Simulation summary

reaction HfF(OH)2(g) → HfF(OH)(g) + OH(g) | ωB97M-V//ωB97X-D3(BJ) (remark: not checked against measurements) | energy required to break the bond at T = 0 K 5.36 eV
cleavage of the SiHCl–Cl bond in gas-phase SiHCl2 | ωB97M-V//ωB97X-D3(BJ) (remark: not checked against measurements) | energy required to break the bond at T = 0 K 3.25 eV
gas-phase dissociation Ta(NMe2)5 → Ta(NMe2)4 + NMe2 | r2SCAN-D4//ωB97X-D3(BJ) (remark: not checked against measurements) | energy required to break the bond at T = 0 K 2.80 eV
cleavage of the TiClBr–Cl bond in gas-phase TiCl2Br | B2GP-PLYP-D3(BJ)//ωB97X-D3(BJ) (remark: not checked against measurements) | energy required to break the bond at T = 0 K 4.45 eV
the gas-phase dissociation HfMeCl3 → HfCl3 + CH3 | B2GP-PLYP-D3(BJ)//ωB97X-D3(BJ) (remark: not checked against measurements) | energy required to break the bond at T = 0 K 3.36 eV
the gas-phase dissociation BH(NH2) → BH + NH2 | ωB97M-V//ωB97X-D3(BJ) (remark: not checked against measurements) | energy required to break the bond at T = 0 K 5.01 eV
the gas-phase dissociation SiF3(dmae) → SiF2(dmae) + F, dmae: 2-dimethylaminoethoxo | ωB97M-V//ωB97X-D3(BJ) (remark: not checked against measurements) | energy required to break the bond at T = 0 K 6.89 eV
cleavage of the BFCl–F bond in gas-phase BF2Cl | CCSD(T)//ωB97X-D3(BJ) (remark: not checked against measurements) | energy required to break the bond at T = 0 K 7.23 eV
Te–NH2 bond cleavage in gas-phase Te(NH2) | B2GP-PLYP-D3(BJ)//ωB97X-D3(BJ) (remark: not checked against measurements) | energy required to break the bond at T = 0 K 2.19 eV
reaction Ir(PF3)2(g) → Ir(PF3)(g) + PF3(g) | PBE0-D3(BJ)//ωB97X-D3(BJ) (remark: not checked against measurements) | energy required to break the bond at T = 0 K 1.65 eV
the gas-phase dissociation AlMe(OiPr) → AlMe + OiPr | B2GP-PLYP-D3(BJ)//ωB97X-D3(BJ) (remark: not checked against measurements) | energy required to break the bond at T = 0 K 3.51 eV
cleavage of the TaClBr2–Cl bond in gas-phase TaCl2Br2 | ωB97M-V//ωB97X-D3(BJ) (remark: not checked against measurements; a ground state's spin is unsure) | energy required to break the bond at T = 0 K 4.45 eV